MoOCl4(ads) on C2H5-precovered Mo(110) with a C2H5 areal density of 3.6 × 10^14 cm⁻², A = 1.12 nm² | optB88-vdW//rev-vdW-DF2 (remark: the same calculation in rev-vdW-DF2 missed its lab check on clean surfaces; the layer rearranges into a higher form than its reference, and a lower one may exist; an adsorbed state may be short-lived; it may split as it lands) | surface binding energy of the adsorbate, Eb (negative if bound) -5.72 eV | shift in adsorption energy vs. the clean surface (positive if weaker) 0.27 eV
gaseous Ir(C5Me5)⁻, quartet, anion of: (pentamethylcyclopentadienyl)iridium | ωB97M-V//ωB97X-D3(BJ) | doublet-state electronic energy with respect to the quartet state 0.66 eV
Ni(CO)4 adsorbed on Ni/Si-terminated NiSi(010) (axes b < a < c) | rev-vdW-DF2 | shortest bond from adsorbate Ni to surface Ni 2.50 Å | shortest adsorbate-to-substrate Ni–Si bond distance 2.67 Å | shortest adsorbate-to-substrate C–Si bond distance 1.93 Å | shortest adsorbate-to-substrate C–Ni bond distance 1.93 Å | shortest adsorbate-to-substrate O–Si bond distance 1.72 Å | maximum Ni–C bond distance in the adsorbate 2.04 Å
gas-phase reaction Ge(tfac)2 → Ge(tfac) + tfac, tfac: trifluoroacetylacetonato | a collision-limit estimate on CCSD(T)//PBE0-D3(BJ) (remark: not checked against measurements) | log10 of the upper limit to the high-pressure-limit rate constant (s⁻¹) at 200 °C -15.4 | log10 of the upper limit to the high-pressure-limit rate constant (s⁻¹) at 300 °C -9.0 | log10 of the upper limit to the high-pressure-limit rate constant (s⁻¹) at 400 °C -4.5
β-Si3N4(10-10) with NH2 and NH coverages of 4.5 and 4.5 nm⁻², etch step (*N)3Si(NH2) + HF(g) → (*N)2SiF(NH2) + *NH (HF breaking the Si-N back bond, with a neighbouring group of the surface as the proton's relay), in-plane cell area of 1.32 nm² | HSE06-D3(BJ)//r2SCAN+rVV10 with a ωB97M-V cluster correction (remark: r2SCAN+rVV10 missed its lab check on barriers) | energy barrier from the adsorbed reactants to the transition state 2.04 eV | E(TS) − E(separated reactants) 1.28 eV | reverse barrier height 1.65 eV
the gas-phase dissociative ionization e⁻ + GaMe(SMe) → GaMe⁺ + SMe + 2 e⁻ | r2SCAN-D4//ωB97X-D3(BJ) (remark: not checked against measurements) | thermodynamic threshold (T = 0 K) 9.71 eV
Ta(NtBu)(NEt2)3 adsorbed on a free monolayer of MoS2, with one top S in 16 missing, adsorbed without dissociation, 0.72/nm² | rev-vdW-DF2//r2SCAN+rVV10 (remark: not checked against measurements; the gap nearly closes, so it's sensitive to the cell and method) | adsorption energy, negative when adsorption is favourable -1.05 eV
Wulff shape of monoclinic (P21/c) ZrO2, with water at a chemical potential of -1.0 eV from a free molecule's energy at 0 K, built from the faces (-101), (-111), (001), (010), (011), (100), (101), (110), (111) | r2SCAN+rVV10 (remark: not checked against measurements) | area share of the (-111) faces 19 % | area share of the (111) faces 14 % | area share of the (001) faces 8 % | area share of the (100) faces 8 % | area share of the (010) faces 7 % | area share of the (-101) faces 6 %
Sb adatom on a freestanding 2H-MoSe2 monolayer | r2SCAN+rVV10 (remark: such values missed their lab check) | (+1/0) donor level above the valence band 0.35 eV | (+1/0) donor level below the conduction band 1.22 eV | ε(+1/0) − E_vac -5.23 eV | (0/−1) acceptor level above the valence band 1.71 eV | (0/−1) acceptor level below the conduction band -0.14 eV | ε(0/-1) − E_vac -3.87 eV
ferroelectric o-phase (Pca21) Hf0.5Zr0.5O2 (111) layer between two grounded W-terminated WN (0001) contacts, 6 cation planes thick, ordered alloy, NiAs-type WN strained to fit the film, abrupt single-domain model, polarization counted from cubic fluorite, at the interface that the polarization points away from | r2SCAN+rVV10 (remark: not checked against measurements) | N_contacts/A for O(film)–W(electrode) 15.5 per nm² | min. contact length (film O to electrode W) 1.98 Å | average O–W contact length (O in the film, W in the electrode) 2.20 Å | N_contacts/A for Hf(film)–W(electrode) 15.5 per nm² | min. contact length (film Hf to electrode W) 2.99 Å | average Hf–W contact length (Hf in the film, W in the electrode) 3.39 Å
reaction AlCpI* → AlI* + (Cp)* on Al/Co-terminated CoAl(110) | optB88-vdW//rev-vdW-DF2 (remark: the same calculation in rev-vdW-DF2 missed its lab check; the program warned about an electronic state) | transition-state energy relative to the adsorbed reactant 0.53 eV
hydroxylated (-111) face of monoclinic-phase HfO2 bearing 2.3 terminal and 2.3 bridging OH groups per square nanometer, C atom (bonded to 2 F and 2 C; one of 4 alike) of intact adsorbed octafluorocyclobutane, surface coverage 0.76 nm⁻² | HSE06 ΔSCF on r2SCAN+rVV10 geometries (remark: its lab check passed, but had no case like this) | C 1s XPS peak position on a binding-energy scale zeroed at the adsorbate-free surface's vacuum level and calibrated with one measured line 296.89 eV
the reaction Al(CH3CH(CH2)CH3)* + H* → Al* + CH3CH(CH3)CH3* on Al-terminated γ-TiAl(110) | RPBE//rev-vdW-DF2 | activation energy Ea (reference: reactants adsorbed separately) 2.15 eV
the reaction SiHCl3* → SiHCl2* + Cl* on Si-terminated CoSi2(111) | RPBE//rev-vdW-DF2 (remark: the reactant is unbound in this method, so this means little) | transition-state energy relative to the adsorbed reactant 1.32 eV
interstitially incorporated Ir in amorphous Si3N4, charge state +1, averaged over the lowest-energy site in each cell | DFT-r2SCAN (remark: this method missed its lab check; a learned potential made the glass; the guest binds to a flaw of the glass in some cells) | first-neighbour distance of the Ir atom 2.03 Å
gas-phase reaction AlMe3(py) → AlMe3 + pyridine, py: pyridine | r2SCAN-D4//PBE0-D3(BJ) (remark: this method missed its lab check) | bond-breaking enthalpy at 298 K 112.2 kJ/mol